DFT results

freestanding (111)-oriented monoclinic HfO$_2$ (P21/c) thin film with a thickness of 4 cation layers, before adsorption by one-shot HSE06 on r²SCAN+rVV10 orbitals and geometries (remark: not checked against measurements; the k-mesh can miss a band edge) -> ionisation potential averaged over the two faces 7.92 eV, mean of the top- and bottom-surface EAs 2.10 eV, calculated energy gap (counting any surface states) 5.82 eV
freestanding (111)-oriented monoclinic Hf$_{0.5}$Zr$_{0.5}$O$_2$ (P21/c) thin film with a thickness of 5 cation layers, clean (1×2) slab, Hf planes alternating with Zr planes by one-shot HSE06 on r²SCAN+rVV10 orbitals and geometries (remark: not checked against measurements; the k-mesh can miss a band edge) -> ionisation potential averaged over the two faces 7.88 eV, mean of the top- and bottom-surface EAs 2.41 eV, calculated energy gap (counting any surface states) 5.46 eV
freestanding (011)-oriented ZrO$_2$ thin film 8 cation layers thick, cut from the ferroelectric orthorhombic Pca2_1 phase, P along c, 1 F⁻ added to the P+ surface and 1 H⁺ to the P− surface per 38 Å² by r²SCAN+rVV10 (remark: not checked against measurements; sensitive to the arrangement of H; the k-mesh can miss a band edge) -> ionization energy at the positive polar face 8.17 eV, ionization energy of the negative polar surface 5.79 eV, EA of the positively polarized surface 4.34 eV, electron affinity (EA) on the face with negative polarisation charge 1.96 eV, calculated energy gap (counting any surface states) 3.83 eV